Simulation summary

compound & symmetry & case & method & remark & result \\
\hline
cubic GaP & - & interstitial Ga & DD-RSH-CAM & further charges may be stable & zero phonon line (electron capture at charge +2) 1.48 eV; relaxation energy (electron capture at charge +2) 0.11 eV; mean phonon energy (electron capture at charge +2) 34 meV; lower bound on the Huang Rhys factor (electron capture at charge +2) 3.2; classical barrier to nonradiative capture (electron capture at charge +2) 4.45 eV; emission peak if radiative (electron capture at charge +2) 1.37 eV \\
RbTmZnBr6 & P312 & - & r²SCAN+rVV10 & - & nearest neighbours (Zn–Br) 2.63 Å; nearest neighbours (Tm–Br) 2.75 Å; nearest neighbours (Rb–Br) 3.37 Å \\